Task: estimate the r2SCAN+rVV10 result for a surface Al atom (bonded to 4 N, and to Ga of the adsorbate; 1.0 Å below the adsorbate-free surface's top heavy atom) beside reacted GaEt3 (split into C4H10Ga (on Al and N) and C2H5 (on Al)) on clean AlN(10-10) (coverage 1.08 per nm²) (remark: other products may be lower).
Answer: shortest Al–N bond length 1.85 angstrom, maximum bond distance r_max(Al–N) 1.89 angstrom and Al–Ga(ads) bond length 2.58 angstrom